DFT results

Compound & Case & Theory & Remark & Result \\
\hline
180° (100) wall between ferroelectric domains of Pca21 orthorhombic HfO$_2$ & with the tetragonal pattern reversed and the polar layers in register, at -1% biaxial strain across the polar axis & HSE06 on r²SCAN+rVV10 geometries & not checked against measurements & domain wall energy per unit area 271.8 mJ/m²; barrier per unit wall area for the whole wall to advance one step, oxygen through the cation plane 37.7 mJ/m² \\
180° (010) wall between ferroelectric domains of Pca21 orthorhombic ZrO$_2$ & with the tetragonal pattern kept and the polar layers in register & r²SCAN+rVV10 & not checked against measurements & domain wall energy per unit area 330 mJ/m²; barrier per unit wall area for the whole wall to advance one step, oxygen through the cation plane 504.1 mJ/m²; ΔP across the wall, with O crossing the cation plane 132.8 μC cm⁻²; interfacial expansion normal to the DW 9 pm \\
180° (010) wall between ferroelectric domains of Pca21 orthorhombic Hf$_{0.5}$Zr$_{0.5}$O$_2$ & with the tetragonal pattern reversed and the polar layers shifted by half a cell, cations ordered in planes that alternate along a & r²SCAN+rVV10 & not checked against measurements & domain wall energy per unit area 379.9 mJ/m²; barrier for the whole wall to move one step, with oxygen staying in its cation tetrahedron 298.1 mJ/m²; critical field for rigid domain-wall motion at 0 K with oxygen remaining in its cation tetrahedron 45 MV/cm; change in polarization across the wall, with oxygen staying in its cation tetrahedron 108.0 μC cm⁻²; interfacial expansion normal to the DW 5 pm \\